{"compound": "orthorhombic niobium vanadium boride Nb₃VB₇", "space_group": "Cmcm, no. 63", "method": "DFT-r2SCAN", "states at the Fermi level [per eV per atom]": 0.24}
{"compound": "hexagonal lanthanum platinum boride LaPt₂B", "space_group": "P6₂22, no. 180", "method": "DFT-r2SCAN", "states at the Fermi level [per eV per atom]": 0.26}
{"compound": "monoclinic barium platinum tin antimonide BaPt₂SnSb", "space_group": "P2₁/m, no. 11", "method": "DFT-r2SCAN", "states at the Fermi level [per eV per atom]": 0.42}
{"compound": "monoclinic Mg-Cu-Ga compound Mg₂CuGa", "space_group": "P2₁/m, no. 11", "method": "DFT-r2SCAN", "states at the Fermi level [per eV per atom]": 0.30}
{"compound": "orthorhombic Sr-La-Cu compound SrLaCu₄", "space_group": "Pmmm, no. 47", "method": "DFT-r2SCAN", "states at the Fermi level [per eV per atom]": 0.65}
{"compound": "monoclinic nickel platinum selenide Ni₂PtSe₆", "space_group": "C2/m, no. 12", "method": "r2SCAN+rVV10", "states at the Fermi level [per eV per atom]": 0.43}
{"compound": "rhombohedral strontium nickel germanide Sr₂NiGe", "space_group": "R3m, no. 160", "method": "r2SCAN+rVV10", "states at the Fermi level [per eV per atom]": 0.83}
{"compound": "monoclinic Zr-Co-Al compound Zr₄Co₂Al₅", "space_group": "P2/m, no. 10", "method": "DFT-r2SCAN", "states at the Fermi level [per eV per atom]": 0.44}